Computed values

DFT (LDA) predicts that rhombohedral Ti₂RuCoSb₂ (space group No. 160) (remark: doubtful: it includes the strain energy of another functional's geometry) has an E_form of -0.57 eV/atom.
MACE-MPA-0 (machine-learned potential) predicts that tetragonal CuAl₃P₂S₂ (space group No. 115) (on the lattice of CuAl3P2Se2) has a single-crystal elastic constant C44 of 44.66 GPa, a Poisson's ratio from the Hill-averaged bulk and shear moduli of 0.248, a polycrystalline P-wave velocity of 6.257 km/s, an aggregate shear-wave velocity VS of 3.620 km/s and a Debye temperature from elastic constants of 430.2 K.
DFT-PBEsol gives RuBi2 (space group Pnnm) an E_form of 0.10 eV/atom.
HSE06+D3 predicts that C12H12N2Te2 (space group P-1) (at 1 GPa) has a lattice parameter along the a axis of 6.595 Å, a cell length b of 7.446 Å, a length of lattice vector c of 7.524 Å, a mass density of 2.422 g/cm³, a mean NN distance of 1.215 Å and a minimum first-shell coordination distance d_min of C of 1.081 Å.